Computed values

wurtzite gallium nitride in P6$_3$mc, Ge substituting for Ga neighboring a N-site vacancy (Ge$_{\mathrm{Ga}}$–V$_{\mathrm{N}}$), charge +1, spin 1/2, about C3v symmetry, nucleus: Ga with 4 N at 1.94 to 1.95 Å, 5.2 Å from the atom with the most spin
functional: PBEsol on HSE06 geometries
quadrupole coupling eQVzz/h of ⁶⁹Ga: -1.20 MHz
net spin on the atom (in its Voronoi cell): 0.005 electrons

β-Ga2O3 in C2/m, Fe on Ga's site next to Zn on Ga's site, charge +2, spin 3, on the Ga site with 4 O at a mean 1.84 Å and the Ga site with 6 O at a mean 2.00 Å, about C1 symmetry, nucleus: Ga with 4 O at 1.82 to 1.87 Å, 6.59 Å from the atom with the most spin
functional: PBEsol on HSE06 geometries
remark: the ground state is unsure; not a gapped ground state in this method
quadrupole coupling eQVzz/h of ⁶⁹Ga: -22.7 MHz
net spin on the atom (in its Voronoi cell): -0.003 electrons